First-principles data

Crystal & System & Theory & Remark & Surface stress σ_s parallel to the 5.04 Å side of the cell (+ tensile, − compressive) [N/m] & Surface stress perpendicular to the 5.04 Å cell edge (tensile positive) [N/m] & Magnitude of the surface shear stress along the 5.04 Å cell edge [N/m] \\
\hline
a free-standing (010) film of 6 cation layers cut from polar orthorhombic (Pca21) HfO2 & polar axis c, with 2 × (O replaced by NH) on each face per 26 Å² cell & r2SCAN+rVV10 & not checked against measurements & -6.05 & -0.76 & 0.71 \\